Relaxed structures from a DFT study of the gas-phase abstraction Ru(acac)2(CO)2 + CH3 → Ru(CH3C(O)CHC(CH2)O)(acac)(CO)2 + CH4; acac: acetylacetonate

They can include metastable forms and fragments. Learned potentials proposed many of the starting structures.

The reactants' complex (13 C, 17 H, 6 O and 1 Ru atoms, doublet), relaxed in ωB97X-D3(BJ):
37
pbc="F F F"
Ru 0.051 1.575 0.141
C 1.548 -0.498 3.619
H 2.402 -1.169 3.782
H 0.618 -1.021 3.895
H 1.638 0.386 4.267
C 1.428 -0.055 2.181
O 0.57 0.864 1.991
C 2.23 -0.677 1.205
H 2.916 -1.447 1.557
C 2.239 -0.401 -0.173
C 3.182 -1.166 -1.073
H 3.779 -1.908 -0.527
H 3.854 -0.453 -1.575
H 2.595 -1.669 -1.856
O 1.519 0.456 -0.774
C -1.244 1.949 -3.96
H -0.241 2.071 -4.398
H -1.695 2.95 -3.892
H -1.853 1.315 -4.617
C -1.099 1.375 -2.57
O -0.449 2.118 -1.771
C -1.671 0.12 -2.288
H -2.202 -0.37 -3.104
C -1.625 -0.563 -1.061
C -2.296 -1.91 -0.936
H -1.534 -2.662 -0.679
H -2.81 -2.213 -1.858
H -3.014 -1.88 -0.103
O -1.055 -0.159 0.001
C -1.392 2.522 0.883
O -2.279 3.082 1.332
C 1.183 3.065 0.3
O 1.883 3.961 0.391
C -1.79 -1.895 2.917
H -2.336 -1.466 3.761
H -1.598 -2.971 2.896
H -1.453 -1.257 2.097
